DFT results

Task: estimate the BEEF-vdW result for Heusler Pd₂TiIn.
Answer: m_spin(Ti) 0.00 Bohr magnetons

Task: estimate the B3LYP result for B19 TiPd.
Answer: m_spin(Ti) 0.86 Bohr magnetons

Task: estimate the PBEsol result for Na2Ti2As2O (I4/mmm).
Answer: m_spin(Ti) 0.22 Bohr magnetons

Task: estimate the PBE+D3 result for rhombohedral titanium trifluoride (R-3c).
Answer: m_spin(Ti) 0.72 Bohr magnetons